DFT results

r2SCAN meta-GGA run on BaTlAs (P3m1) finished: mean atomic volume = 33.8 Å^3/atom